First-principles data

Calculations on Cu2CdSiS2Se2 (space group Fmm2) (at 1 GPa) with HSE06 hybrid DFT yield a calculated band gap of 1.94 eV.